Calculated properties

Task: estimate the HSE06 result for a (010)-oriented monoclinic SrWGaO5 surface (space group C2/c) (9.1 Å film).
Answer: computed direct gap E_g,dir 2.926 eV